First-principles data

Crystal & Symmetry & Method & Result \\
\hline
CuRbTeS$_{3}$ & Pbca & r2SCAN+rVV10 & density 4.13 g/cm³; energy above competing phases 7 meV/atom; cohesive energy 3.32 eV/atom \\
Bi2MnTiO6 & Pc & r2SCAN+U & density 7.74 g/cm³ \\
C$_{29}$H$_{4}$ & P$\bar{1}$ & r2SCAN+rVV10 & density 2.17 g/cm³; energy above competing phases 31 meV/atom; cohesive energy 7.07 eV/atom; states at Fermi level 0.00 per eV per atom \\
Re$_{2}$Si$_{3}$ & I4/mmm & vdW-DF-cx & density 11.62 g/cm³; energy above competing phases 60 meV/atom; states at Fermi level 0.19 per eV per atom \\